Computed values

We ran GGA-PBEsol on a neutral V<sub>Sn</sub> center in Nb<sub>2</sub>Sn [I4/mmm] (Nb-rich environment, 27 atoms per supercell) and found that its formation energy is 3.20 eV. We ran GGA-PBEsol on a neutral V<sub>Zn</sub> center (site 2 of 3) in CdZn<sub>5</sub>O<sub>6</sub> [C222] (supercell size: 24 atoms, reference: pure elements) and found that its formation energy is 5.43 eV. We ran rev-vdW-DF2 on a neutral Cd<sub>Te</sub> center (next to 2 Cd and 4 Pb) in PbCdSTe [Pmm2] (supercell size: 32 atoms, reference: pure elements) (remark: doubtful: it includes the strain energy of another functional's geometry) and found that its formation energy is 1.08 eV. When a neutral Y<sub>Ga</sub> center in YRuGa [P-6m2] (supercell size: 36 atoms, reference: pure elements) is calculated with GGA-PBEsol, the formation energy is 1.13 eV. We ran SOGGA11 on a neutral V<sub>Ni</sub> center (site 1 of 5) in MnNi<sub>14</sub>As [P4/mmm] (supercell size: 32 atoms, reference: pure elements) (remark: doubtful: it includes the strain energy of another functional's geometry) and found that its formation energy is 0.67 eV. When a neutral V<sub>Ni</sub> center (8-fold site) in SrY<sub>2</sub>Ni<sub>4</sub>Ga<sub>2</sub> [C2/m] (supercell size: 27 atoms, reference: pure elements) is calculated with GGA-PBEsol, the formation energy is 0.91 eV. We ran r²SCAN on a neutral V<sub>Cu</sub> center (next to 3 Ag and 9 Cu) in CoAgCu<sub>3</sub> [R3m] (supercell size: 35 atoms, reference: pure elements) and found that its formation energy is 1.03 eV. We ran GGA-PBEsol on a neutral Al<sub>Au</sub> center in BaAuAl<sub>2</sub>Ge [I4mm] (supercell size: 25 atoms, reference: pure elements) and found that its formation energy is 1.28 eV. When a neutral Hg<sub>i</sub> center in ordered Mg<sub>0.5</sub>Hg<sub>0.5</sub>Se [P2<sub>1</sub>/m] (supercell size: 32 atoms, reference: pure elements) is calculated with PET-OMAD-S (machine-learned potential), the formation energy is 1.57 eV. We ran GAM on a neutral Ca vacancy (14-fold site) in Ca3Pt3Cu [Cmcm] (42-atom cell, from the pure elements) (remark: doubtful: it includes the strain energy of another functional's geometry) and found that its formation energy is 2.04 eV. We ran r2SCAN+SOC on a neutral Au vacancy in Sc2AuGa3 [P3m1] (36-atom cell, from the pure elements) (remark: doubtful: it includes the strain energy of another functional's geometry) and found that its formation energy is 2.65 eV. When a neutral V<sub>Ir</sub> center in Sr<sub>2</sub>IrN<sub>2</sub> [I4/mmm] (supercell size: 25 atoms, reference: pure elements) is calculated with HSE (remark: doubtful: it includes the strain energy of another functional's geometry), the formation energy is 1.44 eV. We ran MACE-MPA-0 (machine-learned potential) on a neutral P vacancy in ThFe4P12 [Im-3] (34-atom cell, from the pure elements) and found that its formation energy is 2.80 eV. We ran TM on a neutral C<sub>i</sub> center in Ni<sub>6</sub>In<sub>2</sub>C [Fm-3m] (supercell size: 36 atoms, reference: pure elements) (remark: doubtful: it includes the strain energy of another functional's geometry) and found that its formation energy is 0.81 eV. We ran GGA-PBEsol on a neutral V<sub>Ni</sub> center in Pd<sub>3</sub>NiSe<sub>4</sub> [P4<sub>2</sub>/m] (supercell size: 32 atoms, reference: pure elements) and found that its formation energy is 1.48 eV. When a neutral Y<sub>Mg</sub> center in Mg<sub>3</sub>Y<sub>3</sub>PdAuCu [P3] (supercell size: 27 atoms, reference: pure elements) is calculated with r²SCAN, the formation energy is 0.56 eV. When a neutral H<sub>i</sub> center in SrCa<sub>2</sub>CuF<sub>8</sub> [P-1] (supercell size: 36 atoms, reference: pure elements) is calculated with r²SCAN, the formation energy is 0.17 eV. We ran r²SCAN on a neutral V<sub>Te</sub> center in Pd<sub>5</sub>Te [Cmmm] (Pd-rich environment, 36 atoms per supercell) and found that its formation energy is 1.21 eV. When a neutral Ir vacancy in Sr2IrZn [R3m] (28-atom cell, from the pure elements) is calculated with r2SCAN+SOC (remark: doubtful: it includes the strain energy of another functional's geometry), the formation energy is 0.81 eV. We ran MS0 on a neutral Fe vacancy (site 3 of 3) in Fe7Ir [I4/mmm] (32-atom cell, Ir-rich) (remark: doubtful: it includes the strain energy of another functional's geometry) and found that its formation energy is 2.20 eV. When a neutral Ar<sub>i</sub> center in H<sub>6</sub>CdI<sub>2</sub>C<sub>2</sub>N<sub>2</sub>O<sub>2</sub> [P-1] (supercell size: 30 atoms, reference: pure elements) is calculated with r2SCAN+D3(BJ), the formation energy is 1.04 eV. When a neutral V<sub>N</sub> center (next to 6 Ti) in Ti<sub>5</sub>Hf<sub>2</sub>C<sub>2</sub>N<sub>5</sub> [P-1] (supercell size: 28 atoms, reference: pure elements) is calculated with GGA-PBEsol, the formation energy is 2.98 eV. We ran GGA-PBEsol on a neutral Sb vacancy (next to 2 B) in InB4Sb5 [Cm] (30-atom cell, from the pure elements) and found that its formation energy is 0.59 eV. When a neutral V<sub>Au</sub> center in PtPd<sub>3</sub>Au<sub>2</sub> [P4/mmm] (supercell size: 24 atoms, reference: pure elements) is calculated with HSE (remark: doubtful: it includes the strain energy of another functional's geometry), the formation energy is 1.36 eV.